Simulation summary

Within optB88-vdW//rev-vdW-DF2, MoOI₄* → MoOI₃* + I* on the Si-terminated tetragonal MoSi₂(112) surface (remark: the same calculation in rev-vdW-DF2 missed its lab check; the surface itself rearranges) is found to have an activation barrier from the adsorbed reactant of 0.14 eV. AlH(N(CH₃)₃)* → AlH* + N(CH₃)₃* on the Mo(110) surface was studied in optB88-vdW//rev-vdW-DF2 (remark: the same calculation in rev-vdW-DF2 missed its lab check), where its activation barrier from the adsorbed reactant equals 1.21 eV. Within r2SCAN+rVV10//rev-vdW-DF2, the reaction Al(N(CH3)2)2(MeCp)* → Al(N(CH3)2)(MeCp)* + N(CH3)2* on Al/Sc-terminated Al3Sc(111) (remark: the same calculation in rev-vdW-DF2 missed its lab check) is found to have an activation barrier from the adsorbed reactant of 0.63 eV and an energy of the transition state relative to the gas-phase reactant of -1.60 eV. Within RPBE//rev-vdW-DF2, dissociation of cyclo[CH(SiCl₃)CHCHCHCH]* into cyclo[CH(SiCl₂)CHCHCHCH]* and Cl* on Si-terminated C54-TiSi₂(111) (remark: the reactant is unbound in this method, so this means little) is found to have an activation barrier from the adsorbed reactant of 0.91 eV. the reaction Ni(CH2CHCH2)* → Ni(CH2CHCH)* + H* on Al/Ni-terminated NiAl(110) was studied in optB88-vdW//rev-vdW-DF2 (remark: the same calculation in rev-vdW-DF2 missed its lab check), where its activation barrier from the adsorbed reactant equals 1.39 eV. Within r2SCAN+rVV10//rev-vdW-DF2, the N₂H₄* → 2 NH₂* step on Rh(111) bearing an adlayer of 2.0 CH₂CHCH₂/nm² (A = 1.01 nm²) (remark: the same calculation in rev-vdW-DF2 missed its lab check on clean surfaces' barriers; the slab's lower magnetic state isn't used) is found to have an activation barrier from the adsorbed reactant of 0.39 eV, a reverse activation barrier from the separately adsorbed products of 2.05 eV and an energy of the transition state less that on the clean surface, both relative to the gas of 0.31 eV. Within r2SCAN+rVV10//rev-vdW-DF2, the reaction Ru(PF2)* → Ru* + PF2* on Ru(0001) (remark: the same calculation in rev-vdW-DF2 missed its lab check; the saddle has no imaginary mode on a rigid slab) is found to have an activation barrier from the adsorbed reactant of 0.45 eV. Within rev-vdW-DF2, *CH₃NH₂ → *CH₃NH + *H over Ir(111) (remark: this method missed its lab check) is found to have an activation barrier from the adsorbed reactant of 1.21 eV and an energy of the transition state relative to the gas-phase reactant of -0.32 eV. Within rev-vdW-DF2, the loss of one H atom from adsorbed CH₃CHCHC to the Al/Ir-terminated IrAl(110) surface, leaving CH₂CHCHC* and H* (remark: this method missed its lab check) is found to have an activation barrier from the adsorbed reactant of 0.65 eV. decomposition of surface-bound cyclo[CH(SiI₂)CHCHCHCH] to surface cyclopentadienyl and surface SiI₂ on NiSi₂(111) terminated by Si was studied in r2SCAN+rVV10//rev-vdW-DF2 (remark: the same calculation in rev-vdW-DF2 missed its lab check; a reactant or product has no intact minimum), where its activation barrier from the adsorbed reactant equals 1.60 eV. the reaction SiF(CH3)3* → Si(CH3)3* + F* on W(110) was studied in r2SCAN+rVV10//rev-vdW-DF2 (remark: the same calculation in rev-vdW-DF2 missed its lab check), where its activation barrier from the adsorbed reactant equals 0.62 eV and its energy of the transition state relative to the gas-phase reactant equals -0.08 eV. Within RPBE//rev-vdW-DF2, the reaction Ti(CH3CH(CH3)O)3(NH3)* → Ti(CH3CH(CH3)OH)(CH3CH(CH3)O)2(NH2)* on N/Ti-terminated TiN(100) is found to have an activation barrier from the adsorbed reactant of 0.86 eV. the reaction AlCpI* → AlI* + (Cp)* on Al-terminated Al3Ti(110) was studied in rev-vdW-DF2 (remark: this method missed its lab check), where its activation barrier from the adsorbed reactant equals 0.57 eV. Within r2SCAN+rVV10//rev-vdW-DF2, the reaction TiBr2* → TiBr* + Br* on Al-terminated γ-TiAl(110) (remark: the same calculation in rev-vdW-DF2 missed its lab check; the energy of spin polarization is rev-vdW-DF2's; the slab's lower magnetic state isn't used) is found to have an activation barrier from the adsorbed reactant of 0.96 eV. Within RPBE//rev-vdW-DF2, the IrSi(011) surface reaction SiI₃OC(CH₃)(CHC(CH₃)(O)) → SiI₂OC(CH₃)(CHC(CH₃)(O)) + I (all species adsorbed, Si termination, axes b < a < c) (remark: a lower, chelated state may have been missed; the barrier may be too low, as DFT didn't follow the whole path) is found to have an activation barrier from the adsorbed reactant of 0.35 eV. Within r2SCAN+rVV10//rev-vdW-DF2, SiClI* → SiI* + Cl* on the Si-terminated CoSi₂(111) surface (remark: the same calculation in rev-vdW-DF2 missed its lab check) is found to have an activation barrier from the adsorbed reactant of 0.75 eV. NHN(ad) → N₂(ad) + H(ad) on β-Mo₂N(001) (Mo/N-terminated) was studied in RPBE//rev-vdW-DF2, where its activation barrier from the adsorbed reactant equals 0.94 eV. the reaction SiH₂Cl₂* → SiHCl₂* + H* on Ru/Si-terminated CsCl-type RuSi(110) was studied in r2SCAN+rVV10//rev-vdW-DF2 (remark: the same calculation in rev-vdW-DF2 missed its lab check; it probably has a faster way to split), where its activation barrier from the adsorbed reactant equals 0.39 eV and its energy of the transition state relative to the gas-phase reactant equals -1.51 eV. the surface reaction RhH(PF₃)* → Rh(PF₃)* + H* on the Si-terminated MnP-type RhSi(011) surface (axes b < a < c) was studied in optB88-vdW//rev-vdW-DF2 (remark: the same calculation in rev-vdW-DF2 missed its lab check), where its activation barrier from the adsorbed reactant equals 0.71 eV. Within optB88-vdW//rev-vdW-DF2, the decomposition of adsorbed Co(acac)2 to adsorbed Co(acac) and adsorbed acetylacetonate on Co(0001) (acac: acetylacetonate) (remark: the same calculation in rev-vdW-DF2 missed its lab check; it probably has a faster way to split; only an estimate, as no saddle converged) is found to have an activation barrier from the adsorbed reactant of 1.38 eV and an energy of the transition state relative to the gas-phase reactant of -1.13 eV. Within r2SCAN+rVV10//rev-vdW-DF2, the reaction Ru(acac)(CO)* → Ru(acac)* + CO* on Al-terminated RuAl(100) (acac: acetylacetonate) (remark: the same calculation in rev-vdW-DF2 missed its lab check; the saddle has no imaginary mode on a rigid slab; the barrier may be too low, as DFT didn't follow the whole path) is found to have an activation barrier from the adsorbed reactant of 2.52 eV. Within optB88-vdW//rev-vdW-DF2, the reaction Cu(dmap)2* → Cu(CH3N(CH3)CH2C(CH3)O)(dmap)* + H* on Al-terminated θ-CuAl2(001) precovered with 5.5 CH3 per nm² (1.83 nm² cell, dmap: 1-dimethylamino-2-propoxide) (remark: the same calculation in rev-vdW-DF2 missed its lab check on clean surfaces' barriers; the surface itself rearranges; the layer rearranges into a higher form than its reference, and a lower one may exist) is found to have an activation barrier from the adsorbed reactant of 1.92 eV and an energy of the transition state relative to the gas-phase reactant of -2.04 eV. Within rev-vdW-DF2, the bond scission of adsorbed Al(CH₃)ClI that gives AlClI* and CH₃* on the Al-terminated (110) surface of Al₃Ta (remark: this method missed its lab check; the saddle has no imaginary mode on a rigid slab) is found to have an activation barrier from the adsorbed reactant of 0.75 eV and an energy of the transition state relative to the gas-phase reactant of -1.36 eV. ligand dissociation over Si-terminated TaSi₂(10-12) (*Ta(N(CH₃)₂) → *Ta + *N(CH₃)₂) was studied in optB88-vdW//rev-vdW-DF2 (remark: the same calculation in rev-vdW-DF2 missed its lab check; the surface itself rearranges), where its activation barrier from the adsorbed reactant equals 1.20 eV.